We ran r2SCAN meta-GGA on an O atom (bonded to 1 In, 2 Ga and 1 Zn; 3.26 Å from the defect) at an O vacancy holding one H (charge +1; as H on metal; the missing O was bonded to 1 In, 1 Ga and 1 Zn; nearest metals Ga at 2.0 Å, In at 2.3 Å, Zn at 2.5 Å, Ga at 2.8 Å and Ga at 3.2 Å) in amorphous InGaZnO$_4$ (a-InGaZnO$_4$) (remark: not checked against measurements; a learned potential made the glass; without the cell's charged background, about 0.2 eV higher per unit of positive charge; with the core hole its sign may differ) and found that its initial-state contribution to the O 1s binding energy shift from the average over O atoms in the defect-free film is 0.57 eV and its ΔE$_B$(O 1s, initial state) with respect to the same site in the defect-free cell is 0.10 eV.